BaMgMnO4 (I4mm)
functional: DFT (PBEsol)
remark: doubtful: it relaxed to a cell whose proportions differ from the given one's by over 8%
mh* (harmonic average over directions): 1.846 m0
maximum site-projected spin moment: 2.553 μB

AuCl4Na (#15)
functional: r2SCAN meta-GGA
remark: doubtful
mh* (harmonic average over directions): 2.317 m0

SnTe, isolated sheet
functional: DFT-LDA
mh* (harmonic average over directions): 0.045 m0

ZnSnSSe (P63mc)
functional: vdW-DF-cx
mh* (harmonic average over directions): 0.555 m0

LiVRhTl (F-43m), on the lattice of LiTaRhTl
functional: sX-LDA
remark: doubtful
mh* (harmonic average over directions): 0.560 m0

Al3In2N5 (#12)
functional: r2SCAN meta-GGA
mh* (harmonic average over directions): 0.603 m0

Ca2F2O3Ti (#129), lattice parameters set to Sr2TiO3F2 values
functional: r2SCAN meta-GGA
mh* (harmonic average over directions): 1.475 m0

CS2 (#136)
functional: HSE06+D3
remark: doubtful
mh* (harmonic average over directions): 1.123 m0

C4Ge3Si (#187)
functional: GLLB-SC
mh* (harmonic average over directions): 0.842 m0

MgTe6Zn5 (#156)
functional: DFT (PBEsol)
mh* (harmonic average over directions): 0.253 m0

Cu2F4O2Ru (#12)
functional: LDA+U
mh* (harmonic average over directions): 1.739 m0

C4H9N5 (#15)
functional: optB88-vdW
remark: doubtful
mh* (harmonic average over directions): 3.760 m0

O5Sc2Sr2 (#123), uniaxial strain ε = -2% along [100]
functional: vdW-DF2
remark: doubtful
mh* (harmonic average over directions): 1.255 m0

Ag4AlB2GaS8 (#5)
functional: SCAN+rVV10
mh* (harmonic average over directions): 0.907 m0